DFT results

Formula & Case & Functional & Remark & Result \\
\hline
reaction AlCpCl2* → AlCl2* + (Cp)* on Al/Cu-terminated η2-CuAl(001) (axes b < c < a) & - & rev-vdW-DF2 & this method missed its lab check & activation barrier relative to the adsorbed reactant 0.71 eV; apparent activation barrier, referenced to the gas-phase reactant -1.56 eV \\
reaction Ni(iPr-dad)2* → Ni(CH3CH(CH3)NCHCHNC(CH3)CH3)(iPr-dad)* + H* on Ni/Si-terminated NiSi(111) precovered with 2.6 H per nm² & 1.54 nm² cell, iPr-dad: 1,4-diisopropyl-1,4-diazabutadiene & RPBE//rev-vdW-DF2 & the reactant is unbound in this method, so this means little & activation barrier relative to the adsorbed reactant 0.56 eV \\
reaction Al(CH3CH(CH2)CH3)(acac)* → Al(CH3CH(CH2)CH3)* + acac* on Al-terminated NiAl(100) & acac: acetylacetonate & r2SCAN+rVV10//rev-vdW-DF2 & the same calculation in rev-vdW-DF2 missed its lab check & activation barrier relative to the adsorbed reactant 1.10 eV \\
the reaction Zr(MeCp)* → Zr(cyclo[C(CH2)CHCHCHCH])* + H* on Al-terminated D023-ZrAl3(110) & - & RPBE//rev-vdW-DF2 & the barrier may be too low, as DFT didn't follow the whole path & activation barrier relative to the adsorbed reactant 1.11 eV \\